Calculated properties

Calculations on fcc palladium (+0.5% uniaxial deformation along [111]) with r2SCAN meta-GGA yield a mean density of states in a window of roughly ±0.2 eV centred on E_F of 2.078 states/eV per atom, a mean Fermi velocity ⟨v_F⟩ of 2.874 10⁵ m/s, an elastic strain energy of 0.179 meV per atom and a σ_uniaxial (tensile > 0) of 0.818 GPa.
Calculations on Nb2LaKO6 in P4/mmm with AM05 yield a mean density of states in a window of roughly ±0.2 eV centred on E_F of 0.287 states/eV per atom.
Calculations on KMo2AgC2 in P-6m2 with PW91 yield a mean density of states in a window of roughly ±0.2 eV centred on E_F of 0.612 states/eV per atom.
Calculations on SnZrTe in P4/nmm with r2SCAN meta-GGA (remark: doubtful) yield a mean density of states in a window of roughly ±0.2 eV centred on E_F of 0.205 states/eV per atom.
With DFT (PBEsol), we obtain for InPt2Sb in Pmn21 a mean density of states in a window of roughly ±0.2 eV centred on E_F of 0.285 states/eV per atom.
With DFT (PBE), we obtain for NiPdGe2 in Pmn21 (-1% uniaxial deformation along [001]) a mean density of states in a window of roughly ±0.2 eV centred on E_F of 0.322 states/eV per atom, an elastic strain energy of 0.445 meV per atom and a σ_uniaxial (tensile > 0) of -0.981 GPa.
Calculations on TaInO2S2 in Cmmm with LDA (VWN) (remark: doubtful) yield a mean density of states in a window of roughly ±0.2 eV centred on E_F of 0.198 states/eV per atom.
Calculations on GaInNAs in R3m with DFT (PBEsol) yield a mean density of states in a window of roughly ±0.2 eV centred on E_F of 0.284 states/eV per atom.
With DFT (PBEsol), we obtain for ZrHfCo4Si4 in C2/m (+2% uniaxial deformation along [100]) a mean density of states in a window of roughly ±0.2 eV centred on E_F of 0.505 states/eV per atom, an elastic strain energy of 4.510 meV per atom and a σ_uniaxial (tensile > 0) of 5.607 GPa.
Calculations on SnAl4Cu4Pd in Cm (biaxially strained by +1.5% in the (001) plane) with DFT (PBE) (remark: doubtful: the k-mesh, or the interpolation on it, may be too coarse) yield a mean density of states in a window of roughly ±0.2 eV centred on E_F of 0.244 states/eV per atom.
Calculations on Zr2HfCN2 in P-3m1 with DFT (PBEsol) yield a mean density of states in a window of roughly ±0.2 eV centred on E_F of 0.288 states/eV per atom, a directionally averaged bare plasma frequency of 6.749 eV, a Drude plasma frequency for light polarized in the basal plane of 7.014 eV, a Drude ħω_p (c-axis component) of 6.184 eV, a ρ × λ (directional average) of 9.371 10⁻¹⁶ Ω m² and a basal-plane ρλ of 8.722 10⁻¹⁶ Ω m².
Calculations on Zn5Y in P6/mmm with WC yield a mean density of states in a window of roughly ±0.2 eV centred on E_F of 0.316 states/eV per atom.